First-principles data

Compound & Case & Method & Remark & Result \\
\hline
non-crystalline SiO₂ with an areal fluorine density of 4.1 atoms nm⁻² & inhibitor layer of aniline (bound by aniline + F* → C6H6N* + HF), 1.45 nm² cell & HSE06-D3(BJ)//r2SCAN+rVV10 & r2SCAN+rVV10 missed its lab check on layers' densities and losses; one patch of a glass that a learned potential made; the slab has a lower form; this layer may not form & ΔE per molecule added, θ = 0 → 0.7 nm⁻² 0.43 eV; ΔE per molecule added, θ = 0.7 → 1.4 nm⁻² 0.11 eV; ΔE per molecule added, θ = 1.4 → 2.1 nm⁻² 0.34 eV; ΔE per molecule added, θ = 2.1 → 2.8 nm⁻² 0.41 eV \\
clean Cu(111) & inhibitor layer of pentanenitrile (bound by BuCN → C5H8N* + ½ H2), 1.48 nm² cell & rev-vdW-DF2//r2SCAN+rVV10 & r2SCAN+rVV10 missed its lab check on layers' densities and losses; the full layer is unfavourable at 200 °C and 100 Pa; this layer may not form & ΔE per molecule added, θ = 5.4 → 6.1 nm⁻² 0.47 eV; ΔE per molecule added, θ = 6.1 → 6.7 nm⁻² 1.02 eV \\
bare m-HfO₂(1̄11) surface & ordered monolayer of the thiol C4H10S (R-SH → RS* + H*, R = butyl, H* on a surface anion) & r2SCAN+rVV10 on rev-vdW-DF2 geometries & not checked against measurements; a small difference, which magnifies errors; at one density or more, protons moved, so the layer isn't quite the equation's product & ΔE per added molecule (2.29 → 4.58 molecules/nm², ΔE < 0 favorable) -1.1 eV \\
clean W(110) & ordered monolayer of the thiol C7H8S (R-SH → RS* + ½ H2, R = benzyl) & BEEF-vdW on rev-vdW-DF2 geometries & not checked against measurements; a small difference, which magnifies errors & ΔE per added molecule (3.54 → 4.04 molecules/nm², ΔE < 0 favorable) -2.4 eV; ΔE per added molecule (4.04 → 4.72 molecules/nm², ΔE < 0 favorable) -1.7 eV \\
clean Mo(110) & inhibitor layer of ethanethiol (bound by EtSH → C2H5S* + ½ H2), 1.54 nm² cell & optB88-vdW//r2SCAN+rVV10 & r2SCAN+rVV10 missed its lab check on layers' densities and losses & ΔE per molecule added, θ = 5.2 → 5.9 nm⁻² -2.00 eV; ΔE per molecule added, θ = 5.9 → 6.5 nm⁻² -0.82 eV \\